{"formula": "amorphous InGaZnO₄", "case": "O atom (bonded to 2 In and 2 Ga; 3.15 Å from the defect) at an O vacancy (charge 0; the missing O was bonded to 1 In, 1 Ga and 2 Zn; nearest metals Zn at 1.5 Å, Ga at 2.0 Å, Zn at 2.3 Å, In at 2.9 Å and Ga at 3.3 Å)", "xc": "HSE06 on r2SCAN geometries", "remark": "such values missed their lab check; a learned potential made the glass", "nuclear quadrupole coupling constant C_Q of ¹⁷O [MHz]": -2.11}
{"formula": "the aqueous cleavage of the Si-N bond of SiF3-NHSiH3 (a cluster model of silicon nitride) by F⁻", "case": "3 further explicit waters, etchant at 1 mol/L, associative path", "xc": "ωB97M-V/C-PCM//B3LYP-D4", "remark": "this method missed its lab check", "Gibbs free energy of association of the separated reactants into the reactant complex at 25 °C [kJ/mol]": 23.7, "relative Gibbs energy of intermediate 1 (adduct, 25 °C, separated reactants = 0) [kJ/mol]": -36.1, "Gibbs free energy of TS2 (Si–O bond formation) relative to the separated reactants at 25 °C [kJ/mol]": -7.1, "relative Gibbs energy of the adduct INT2 (25 °C, separated reactants as zero) [kJ/mol]": -10.0, "free energy at 25 °C of the third activated complex (2 hydrogen transfers) with the separated reactants taken as zero [kJ/mol]": 12.2, "Gibbs energy ΔG at 25 °C of the third intermediate (an adduct) referenced to infinitely separated reactants [kJ/mol]": -57.2}
{"formula": "borophosphosilicate glass (BPSG) with 3 B and 2 P atoms per 14 Si atoms (Si₂₈B₆P₄O₇₅ cell)", "case": "reaction B-O + HCl → B-Cl + H-O of one molecule with one B-O bond, at one 1.36 Å bond picked as typical, with the attacked B bonded to 3 O, and the leaving O to 1 B and 1 Si at an angle of 137° to the bond", "xc": "rev-vdW-DF2 on r2SCAN+rVV10 geometries", "remark": "the same calculation in r2SCAN+rVV10 missed its lab check on reaction energies; the glass is a bond-switching model; the attacked bond doesn't fully break", "ΔE_r with respect to the isolated gas molecule and the empty glass host (exothermic if < 0) [eV]": 0.50}
{"formula": "interstitial H near the interface of SiO2 on the polar faces of GaN", "case": "0.1 Å into the amorphous SiO2 from interface 2, the N face, (000-1), of GaN against SiO2, bonded to 1 N at charge +1, bonded to 1 Si at charge -1", "xc": "DFT (r2SCAN)", "remark": "one site in one model; a metastable level in HSE06; the H stays a proton, with its electrons on the stack's own atoms; the same calculation in HSE06 missed its lab check", "trap energy E_T − E_V for the 0/-1 transition, with respect to the GaN valence band [eV]": 2.19}
{"formula": "ZrHfO₄", "sg": "P2₁, no. 4", "case": "Cu_Hf center, an ordered alloy", "xc": "DFT (r2SCAN)", "remark": "the spin is unsure", "number of unpaired electrons in the +3 charge state": 2, "number of unpaired electrons in the +1 charge state": 2, "number of unpaired electrons in the -1 charge state": 2, "number of unpaired electrons in the -2 charge state": 1, "number of unpaired electrons in the -3 charge state": 0.0, "m_loc(Cu), q = +3, PAW-sphere projection [Bohr magnetons]": 0.00}
{"formula": "amorphous Ga₂O₃", "case": "O atom (bonded to 3 Ga at 1.80 to 1.96 Å), defect-free, quenched sample 2", "xc": "DFT (r2SCAN)", "remark": "such values missed their lab check; a learned potential made the glass", "nuclear quadrupole coupling constant C_Q of ¹⁷O [MHz]": 4.98, "quadrupolar asymmetry": 0.59}
{"formula": "beta-SiC", "case": "Fe_C center, in the growth that favours it most, with chemical potentials relative to the elements of -0.17 eV for Fe and -0.22 eV for C", "xc": "r2SCAN with HSE06 band edges", "remark": "the defect may not keep this charge in a larger cell; not checked against measurements", "ΔE_f(q = -1) with the Fermi energy at the VBM [eV]": 8.62}
{"formula": "the reaction IrO(Cp)* → Ir(Cp)* + O* on Ir(111)", "xc": "rev-vdW-DF2", "remark": "this method missed its lab check; the barrier may be far too high, as the path may not begin at the reactant's lowest pose", "activation energy from the adsorbed reactant [eV]": 0.60}
{"formula": "TlTe", "sg": "I4/mcm, no. 140", "case": "r2SCAN structure", "xc": "PBEsol + Boltzmann transport with a constant mean free path", "remark": "not checked against measurements; without dispersion, so weakly bound layers or chains may lie too far apart", "[ρ(B) − ρ(0)]/ρ(0) (orbital, B ⊥ J, mean of three axes, Bλ = 100 T nm) [%]": 4.8, "[ρ(B) − ρ(0)]/ρ(0) (orbital, B ⊥ J, mean of three axes, Bλ = 1000 T nm) [%]": 77, "three-axis-averaged longitudinal orbital magnetoresistance at Bλ = 100 T·nm [%]": 2.5, "three-axis-averaged longitudinal orbital magnetoresistance at Bλ = 1000 T·nm [%]": 22}
{"formula": "the gas-phase dissociative ionization e⁻ + CoCl → Co⁺ + Cl + 2 e⁻", "xc": "r2SCAN-D4//ωB97X-D3(BJ)", "remark": "not checked against measurements; the double hybrid and the other functionals disagree", "thermochemical onset at 0 K [eV]": 11.94}
{"formula": "CH2CCHC(CH2)OH adsorbed on Mo(111)", "xc": "r2SCAN+rVV10//rev-vdW-DF2", "remark": "the same calculation in rev-vdW-DF2 missed its lab check", "ΔE_ads (negative for stable adsorption) [eV]": -4.40, "energy of formation from CH₄(g), H₂O(g) and H₂(g) [eV]": 4.22}
{"formula": "H-transfer step from adsorbed AlHCl to the Co(0001) surface, AlHCl* → AlCl* + H*", "xc": "harmonic transition-state theory on RPBE//rev-vdW-DF2", "remark": "the saddle is mainly another motion than the bond's breaking", "log10 k_fwd (s⁻¹) at 200 °C": 12.5, "log10 k_fwd (s⁻¹) at 300 °C": 12.6, "log10 k_fwd (s⁻¹) at 400 °C": 12.6, "log₁₀(k_−1/s⁻¹), reverse step, per site with θ = 1 for each reacting adsorbate, T = 300 °C": 4.2}